Computed values

Within r2SCAN meta-GGA, La2YRhAl3Si2 (Amm2, No. 38) is found to have an absorption cross section per unit volume of a small sphere in water from 400 to 700 nm of 12 μm²/μm³ and an absorption cross section per unit volume of a small sphere in water from 700 to 1350 nm of 3.6 μm²/μm³.
Within r2SCAN meta-GGA, RhIr2Ga3 (P4/mmm, No. 123) is found to have an absorption cross section per unit volume of a small sphere in water from 400 to 700 nm of 15 μm²/μm³ and an absorption cross section per unit volume of a small sphere in water from 700 to 1350 nm of 6.6 μm²/μm³.
Zr2P3S (P4mm, No. 99) was studied in r2SCAN meta-GGA, where its absorption cross section per unit volume of a small sphere in water from 400 to 700 nm equals 11 μm²/μm³ and its absorption cross section per unit volume of a small sphere in water from 700 to 1350 nm equals 4.9 μm²/μm³.
Au4Ga2Sn5 (C2/m, No. 12) was studied in r2SCAN meta-GGA, where its absorption cross section per unit volume of a small sphere in water from 400 to 700 nm equals 8.6 μm²/μm³ and its absorption cross section per unit volume of a small sphere in water from 700 to 1350 nm equals 1.6 μm²/μm³.
Within r2SCAN meta-GGA, CaCu9Ge4 (I4/mcm) is found to have an absorption cross section per unit volume of a small sphere in water from 400 to 700 nm of 15 μm²/μm³ and an absorption cross section per unit volume of a small sphere in water from 700 to 1350 nm of 3.3 μm²/μm³.
Sr2Zn3In (Cm) was studied in r2SCAN meta-GGA, where its absorption cross section per unit volume of a small sphere in water from 400 to 700 nm equals 23 μm²/μm³ and its absorption cross section per unit volume of a small sphere in water from 700 to 1350 nm equals 5.1 μm²/μm³.
Mg6Au5 (Immm, No. 71) was studied in r2SCAN meta-GGA, where its absorption cross section per unit volume of a small sphere in water from 400 to 700 nm equals 11 μm²/μm³ and its absorption cross section per unit volume of a small sphere in water from 700 to 1350 nm equals 2.2 μm²/μm³.
RuRhPt2 (R3m) was studied in r2SCAN meta-GGA, where its absorption cross section per unit volume of a small sphere in water from 400 to 700 nm equals 7.5 μm²/μm³ and its absorption cross section per unit volume of a small sphere in water from 700 to 1350 nm equals 1.4 μm²/μm³.